{"compound": "diamond cubic Si", "space_group": "Fd-3m", "system": "S on Si's site next to interstitial Cl, charge 0, spin 1/2, about Cs symmetry, nucleus: S with 2 Si at 2.18 Å, part of the defect, 3.28 Å from the atom with the most spin", "method": "DD-PBE0 on HSE06 geometries", "net spin on the atom (in its Voronoi cell) [electrons]": 0.020}
{"compound": "monoclinic HfO2", "space_group": "P21/c", "system": "vacancy of Hf next to a vacancy of O, charge -1, spin 1/2, on the O site with 3 Hf at a mean 2.08 Å, about C1 symmetry, nucleus: Hf with 7 O at 2.01 to 2.26 Å, 2.12 Å from the atom with the most spin", "method": "hybrid DFT (HSE06)", "remark": "this charge is never the stable one", "net spin on the atom (in its Voronoi cell) [electrons]": -0.009, "net s spin on the atom (in its PAW sphere) [electrons]": -0.001, "net p spin on the atom (in its PAW sphere) [electrons]": -0.001, "net d spin on the atom (in its PAW sphere) [electrons]": -0.010}